{"formula": "In2BAlN4", "sg": "I-4", "case": "+1% biaxial strain in the (001) plane", "xc": "HSE06", "calculated band gap [eV]": 2.46}
{"formula": "tetragonal ordered Hf0.5Zr0.5O2", "sg": "#115", "case": "-1.5% biaxial (001) strain at constant perpendicular cell length", "xc": "PBE", "calculated band gap [eV]": 4.36}
{"formula": "orthorhombic SbBr4", "sg": "#65", "xc": "r2SCAN+rVV10", "calculated band gap [eV]": 0.00}
{"formula": "rutile hafnium oxide", "case": "at 6 GPa", "experimental value": "HfO2 (phase not stated) at ambient pressure: band gap 5.68 eV", "xc": "PBEsol", "calculated band gap [eV]": 3.73}